Calculated properties

Calculations on WTi₅ (space group No. 12) with r²SCAN yield a density of states within about 0.2 eV of the Fermi energy of 1.230 states/eV per atom. With r²SCAN, we obtain for FeB₄ (space group No. 71) a crystallographic density Dx of 4.564 g/cm3, an average distance from each atom to its closest neighbor of 1.746 Å, a lattice parameter a of 3.038 Å, a unit cell dimension b of 4.515 Å, a c lattice constant of 5.256 Å and an avg. NN distance at the Fe site (12 neighbors) of 2.123 Å.